Crystal  Space group  Case  Method  Remark  Result
titanium trialuminide  -  thin film exposing the (111) face, about 9 Å thick, with Rh for the outermost Al  LDA (VWN)  -  density of states within about 0.2 eV of the Fermi level 0.798 states/eV per atom
Al4GaPt(110) surface  I41/amd  6.3 Å film  DFT (r2SCAN)  -  work function 4.68 eV
Zn5Ag2Ir  C2/m  neutral Ag_{Ir} defect, 32-atom cell, from the pure elements  vdW-DF3-opt1  doubtful: it includes the strain energy of another functional's geometry  defect formation energy 0.84 eV
In3PSb2  P-3m1  neutral Sb_{P} defect, 24-atom cell  hybrid DFT (HSE06)  -  density of states within about 0.4 eV of the Fermi level 0.418 states/eV per atom
Ca2AgAl7  P4mm  -  hybrid DFT (HSE06)  -  density of states within about 0.4 eV of the Fermi level 0.201 states/eV per atom
W8Nb2Ta  C2/m  -  DFT-PBEsol  without LO-TO splitting  top optical phonon 268 cm⁻¹
VMg3O4  Cmmm  -  HISS  -  calculated widest gap near the Fermi level 4.589 eV; calculated gap between filled and empty levels 4.589 eV; largest spin moment on one atom 2.404 μB
rock-salt indium monoarsenide  Fm-3m  Si_{As} defect, 12.5% Si  DFT (LDA)  -  density of states within about 0.4 eV of the Fermi level 0.495 states/eV per atom
NiB  Pnma  (110) surface, 7.8 Å film  DFT-PBEsol  -  surface energy 2.28 J/m²
Ba2As(110) surface  Fm-3m  8.2 Å film  vdW-DF2  -  work function 1.32 eV
GaTi6C  R-3  -  PET-OMat-S (machine-learned potential)  without LO-TO splitting  top optical phonon 649 cm⁻¹
Pd3Ag5  C2/m  -  EAM (force field)  -  transverse speed of sound in a polycrystal 1.821 km/s; elastic Debye temperature 241.9 K